DFT results

BaMg₂Si₂ (I4/mmm, tetragonal) by r²SCAN => nearest-neighbour spacing d(Si–Si) 2.48 Å, nearest-neighbour bond length d(Mg–Si) 2.78 Å, nearest-neighbour bond length d(Ba–Si) 3.51 Å
beta-BaO₁₄P₄V₂ by r²SCAN+U => nearest-neighbour bond length d(P–O) 1.50 Å, nearest-neighbour bond length d(V–O) 1.95 Å, nearest-neighbour bond length d(Ba–O) 2.79 Å
Cu₂HgSnTe₄ (I4̄2m, tetragonal) by r²SCAN+rVV10 => nearest-neighbour bond length d(Cu–Te) 2.57 Å, nearest-neighbour bond length d(Sn–Te) 2.80 Å, nearest-neighbour bond length d(Hg–Te) 2.83 Å
Cl₈InTaTl₂ (P2/m, monoclinic) by r²SCAN+rVV10 => nearest-neighbour bond length d(Ta–Cl) 2.35 Å, nearest-neighbour bond length d(Tl–Cl) 2.91 Å, nearest-neighbour bond length d(In–Cl) 2.97 Å
α-AgGaO2 (R-3m) by r²SCAN => nearest-neighbour bond length d(Ga–O) 1.99 Å, nearest-neighbour bond length d(Ag–O) 2.10 Å
stillwellite-type AsBBaO₅ by r²SCAN => nearest-neighbour bond length d(B–O) 1.45 Å, nearest-neighbour bond length d(As–O) 1.65 Å, nearest-neighbour bond length d(Ba–O) 2.65 Å
BaCuGa (P-1) by r²SCAN+rVV10 => nearest-neighbour bond length d(Cu–Ga) 2.43 Å, nearest-neighbour bond length d(Ba–Cu) 3.20 Å
Ba₆Nb₂O₁₁ (P1, triclinic) by r²SCAN => nearest-neighbour bond length d(Nb–O) 1.89 Å, nearest-neighbour bond length d(Ba–O) 2.56 Å
Nb7S12 (C2/m) by r²SCAN+rVV10 => nearest-neighbour bond length d(Nb–S) 2.46 Å
C₂SiV₅ (I4/mcm, tetragonal) by r²SCAN => nearest-neighbour bond length d(V–C) 2.11 Å, nearest-neighbour bond length d(V–Si) 2.47 Å
AsFe₂ (P4/nmm, tetragonal) by r²SCAN => nearest-neighbour spacing d(Fe–Fe) 2.49 Å, nearest-neighbour bond length d(Fe–As) 2.50 Å
corundum-type Mg₄Nb₂O₉ by r²SCAN => nearest-neighbour bond length d(Nb–O) 1.90 Å, nearest-neighbour bond length d(Mg–O) 2.02 Å